Calculations on Hf2ZrNi4Bi4 (space group I-42m, tetragonal) with r2SCAN yield a field gradient Vzz (Hf) of -0.92 ×10²¹ V/m², a field gradient's asymmetry (Hf) of 0.00, a quadrupole coupling size (Hf) of 74.9 MHz, a highest NQR line (Hf) of 16.1 MHz, a field gradient Vzz (Zr) of -1.45 ×10²¹ V/m² and a field gradient's asymmetry (Zr) of 0.00.
Calculations on BaGa2Ge2O8 (space group P21/c, monoclinic) with r2SCAN yield a field gradient Vzz (Ba) of 8.18 ×10²¹ V/m², a field gradient's asymmetry (Ba) of 0.57, a quadrupole coupling size (Ba) of 46.7 MHz and a highest NQR line (Ba) of 24.6 MHz.
With r2SCAN, we obtain for Ti3AlO (space group Pm-3m, cubic) a field gradient Vzz (Ti) of -3.14 ×10²¹ V/m², a field gradient's asymmetry (Ti) of 0.00, a quadrupole coupling size (Ti) of 18.7 MHz, a highest NQR line (Ti) of 4.02 MHz, a field gradient Vzz (Al) of 0.00 ×10²¹ V/m² and a field gradient Vzz (O) of 0.00 ×10²¹ V/m².
Calculations on FeNi14Ir (space group Amm2) with r2SCAN yield a field gradient Vzz (Fe) of -3.30 ×10²¹ V/m² and a field gradient's asymmetry (Fe) of 0.02.
Calculations on Ag5TeSe4 (space group P-1, triclinic) with r2SCAN yield a field gradient Vzz (Te) of -52.5 ×10²¹ V/m² and a field gradient's asymmetry (Te) of 0.11.
Calculations on V4WCr3 (space group Pmmm, orthorhombic) with r2SCAN yield a field gradient Vzz (W) of 5.69 ×10²¹ V/m² and a field gradient's asymmetry (W) of 0.15.
Calculations on Y4IrTe2S (space group P2/m) with r²SCAN+rVV10 yield a field gradient Vzz (S) of -1.26 ×10²¹ V/m², a field gradient's asymmetry (S) of 0.33, a quadrupole coupling size (S) of 2.11 MHz and a highest NQR line (S) of 1.07 MHz.
With r2SCAN, we obtain for HfTi6In (space group Amm2, orthorhombic) a field gradient Vzz (Hf) of -17.3 ×10²¹ V/m², a field gradient's asymmetry (Hf) of 0.45, a quadrupole coupling size (Hf) of 1408 MHz, a highest NQR line (Hf) of 295 MHz, a field gradient Vzz (In) of 0.71 ×10²¹ V/m² and a field gradient's asymmetry (In) of 0.26.
Calculations on BaCoAs2 (space group Fmm2) with r2SCAN yield a field gradient Vzz (Ba) of -8.76 ×10²¹ V/m², a field gradient's asymmetry (Ba) of 0.03, a quadrupole coupling size (Ba) of 50.0 MHz, a highest NQR line (Ba) of 25.0 MHz, a field gradient Vzz (Co) of -3.16 ×10²¹ V/m² and a field gradient's asymmetry (Co) of 0.53.
With r2SCAN, we obtain for NaGd(SO4)2 (space group P21/m, monoclinic) a field gradient Vzz (Na) of -1.07 ×10²¹ V/m², a field gradient's asymmetry (Na) of 0.87, a quadrupole coupling size (Na) of 2.69 MHz, a highest NQR line (Na) of 1.50 MHz, a field gradient Vzz (Gd) of 10.2 ×10²¹ V/m² and a field gradient's asymmetry (Gd) of 0.59.
Calculations on Sr2MgGa4Ge3 (space group P-4m2, tetragonal) with r2SCAN yield a field gradient Vzz (Sr) of -1.72 ×10²¹ V/m², a field gradient's asymmetry (Sr) of 0.46, a quadrupole coupling size (Sr) of 12.7 MHz, a highest NQR line (Sr) of 2.08 MHz, a field gradient Vzz (Mg) of -1.45 ×10²¹ V/m² and a field gradient's asymmetry (Mg) of 0.00.
With r2SCAN, we obtain for BaYbZn2Sn2 (space group P-3m1, trigonal) a field gradient Vzz (Ba) of -2.93 ×10²¹ V/m², a field gradient's asymmetry (Ba) of 0.00, a quadrupole coupling size (Ba) of 16.7 MHz, a highest NQR line (Ba) of 8.37 MHz, a field gradient Vzz (Zn) of 6.53 ×10²¹ V/m² and a field gradient's asymmetry (Zn) of 0.00.